DFT results

formula & space group & case & method & remark & CBM depth below vacuum [eV] \\
\hline
Mn2TiO6 & No. 162 & (10-10)-oriented surface, slab thickness = 8.3 Å & HSE06 & not the ground state & 5.3 \\
Ni4PdS8 & No. 216 & (001)-oriented surface, slab thickness = 4.7 Å & GGA-PBEsol & - & 5.3 \\